{"compound": "Sr2Au4Ge3As", "space_group": "P-4m2", "method": "rev-vdW-DF2", "density of states within about 0.4 eV of the Fermi level [states/eV per atom]": 0.376}
{"compound": "TaW3Se8", "space_group": "Imm2", "system": "neutral W-on-Se antisite (site 1 of 4), 24-atom host supercell", "method": "LDA", "density of states within about 0.4 eV of the Fermi level [states/eV per atom]": 0.120}
{"compound": "Hf2S", "space_group": "P63/mmc", "system": "Ga-on-Hf substitution, 1 out of 16", "method": "PBEsol", "density of states within about 0.4 eV of the Fermi level [states/eV per atom]": 0.418}
{"compound": "NiCu3", "space_group": "Pm-3m", "method": "r2SCAN", "density of states within about 0.4 eV of the Fermi level [states/eV per atom]": 0.653}